Computed values

Si(110), with one H on each top Si atom, etch step Cl2(g) → Cl (on a further H) + Cl (on the site's own Si and its neighbour Si), with the surface's Si-Si (the named bond) and Si-H parted, which frees HCl (the first reaction of Cl2 near the Si-Si chain bond of (*Si)(*SiH)SiCl2; once the site has reacted with 1 HCl), 1.25 nm² cell by r2SCAN+rVV10 -> TS bond distance of the Cl–Cl bond cleaved in the reaction 2.16 Å